Calculated properties

[rev-vdW-DF2] surface reaction NiCl2* + H* ⟶ NiCl* + HCl* on the Ni/Si-terminated NiSi(111) slab (remark: the saddle is only one stage's, and another may be higher; DFT didn't follow the whole path): breaking Ni-Cl bond distance at the TS = 2.37 Å, TS Cl···H distance (bond formation) = 1.49 Å, TS imaginary mode frequency with a frozen slab (absolute value) = 403 1/cm, net Bader charge of the adsorbate at the transition state = -0.82 e, ZPE correction to the forward barrier = -0.11 eV
[rev-vdW-DF2] the reaction Al(CH3)2* + NiCl2* → Al(CH3)2Cl* + NiCl* on Al/Ni-terminated NiAl(110) (remark: the saddle is only one stage's, and another may be higher; DFT didn't follow the whole path): breaking Ni-Cl bond distance at the TS = 2.14 Å, TS Al···Cl distance (bond formation) = 3.84 Å, TS imaginary mode frequency with a frozen slab (absolute value) = 19 1/cm, net Bader charge of the adsorbate at the transition state = -0.69 e, ZPE correction to the forward barrier = 0.01 eV